Simulation summary

With r2SCAN, we obtain for amorphous Si49H40N11 at 1.806 g/cm³ (remark: a learned potential made the glass) a static dielectric constant of 7.89.

Calculations on glassy Si-Al-B-P-O (cation ratio Si:Al:B:P = 35:31:20:14) with r2SCAN (remark: a learned potential made the glass) yield a static dielectric constant of 4.51.

Calculations on glassy Nb-doped TiO2 (9 cation % Nb) with r2SCAN (remark: a learned potential made the glass) yield a static dielectric constant of 30.6.

With r2SCAN, we obtain for amorphous Al59Ti41 oxide (remark: a learned potential made the glass) a static dielectric constant of 16.6.

Calculations on amorphous Zn78Ge22 oxide with r2SCAN (remark: a learned potential made the glass) yield a static dielectric constant of 11.7.

Calculations on glassy Hf-Y-Ta-La-O (cation ratio Hf:Y:Ta:La = 40:28:27:5) with r2SCAN (remark: a learned potential made the glass) yield a static dielectric constant of 19.7.

Calculations on glassy Zn-Ge-O (cation ratio Zn:Ge = 74:26) with r2SCAN (remark: a learned potential made the glass) yield a static dielectric constant of 11.1.

Calculations on amorphous Si38Hf36La26 oxide with r2SCAN (remark: a learned potential made the glass) yield a static dielectric constant of 13.1.

With r2SCAN, we obtain for amorphous Zn66Sn21Ga13 oxide (remark: a learned potential made the glass) a static dielectric constant of 13.6.

With r2SCAN, we obtain for glassy IGZO (In:Ga:Zn = 38:33:29) (remark: a learned potential made the glass) a static dielectric constant of 14.9.

Calculations on amorphous Sn52In35Zr13 oxide with r2SCAN (remark: a learned potential made the glass) yield a static dielectric constant of 16.2.

Calculations on amorphous Ta69La31 oxide with r2SCAN (remark: a learned potential made the glass) yield a static dielectric constant of 18.9.

Calculations on amorphous Si65B23Al12 oxide with r2SCAN (remark: a learned potential made the glass) yield a static dielectric constant of 4.07.

Calculations on glassy germanium-selenium-sulfur (5 at.% Ge, 16 at.% Se and 79 at.% S) with r2SCAN (remark: a learned potential made the glass) yield a static dielectric constant of 5.01.

Calculations on glassy Zr-doped La2O3 (23 cation % Zr) with r2SCAN (remark: a learned potential made the glass) yield a static dielectric constant of 25.2.

With r2SCAN, we obtain for glassy Zn/Ge-doped In2O3 (13 cation % Zn and 5 cation % Ge) (remark: a learned potential made the glass) a static dielectric constant of 17.6.